DFT results

With r²SCAN+rVV10, we obtain for FeV$_2$Se$_4$ in I4$_1$md a maximum magnetic moment on an individual atom of 3.49 μB and a saturation magnetization of 0.00 T.